Calculated properties

| Formula | Functional | Remark | Adatom adsorption energy, E$_{ads}$ = E(slab+atom) − E(slab) − E(atom) [eV] |
|---|---|---|---|
| single Si atom adsorbed on Au(111) | r2SCAN+rVV10 | not checked against measurements | -4.336 |
| single yttrium adatom on a bare GaN(10$\bar{1}$0) surface | PBEsol | the same calculation in r2SCAN+rVV10 missed its lab check on metal adatoms; the adatom is metastable, as it's lower once it enters or rearranges the surface | -5.084 |
| a single Si adatom on Si(100)-(2×1), with one H on each dimer atom | PBEsol | not checked against measurements; the adatom is metastable, as it's lower once it enters or rearranges the surface; it has partly or wholly broken a bond of the surface | -3.109 |
| single C adatom on monolayer MoSe$_{2}$ | PBEsol | not checked against measurements; the adatom is metastable, as it's lower once it enters or rearranges the surface | -4.639 |
| single In adatom on θ-TaN(0001), with a full layer of NH in the places of the next N | r2SCAN+rVV10 | this method missed its lab check on metal adatoms; the program warned about an electronic state; the slab's magnetism may be an artefact; an idealized termination | -2.137 |
| a single Co adatom on Ru(0001) with Pd in a quarter of its top layer | PBEsol | the same calculation in r2SCAN+rVV10 missed its lab check on metal adatoms; the added element's arrangement is assumed | -4.892 |
| a single Cr adatom on monolayer MoTe2 | r2SCAN+rVV10 | this method missed its lab check on metal adatoms; the program warned about an electronic state | -1.127 |
| individual Mn adatom on Cu(111) at +1.5% (tensile) in-plane biaxial strain | r2SCAN+rVV10 | this method missed its lab check on metal adatoms | -2.741 |
| single O atom adsorbed on Ag(100) | PBEsol | not checked against measurements | -4.197 |
| single arsenic adatom on a bare GaAs(110) surface | HSE06+D3(BJ)//r2SCAN+rVV10 | not checked against measurements | -2.028 |
| one Zn atom adsorbed on a monolayer of h-BN | HSE06+D3(BJ)//r2SCAN+rVV10 | the same calculation in r2SCAN+rVV10 missed its lab check on metal adatoms | -0.227 |
| individual Ti adatom on Co(0001) at +1.5% (tensile) in-plane biaxial strain | r2SCAN+rVV10 | this method missed its lab check on metal adatoms | -4.953 |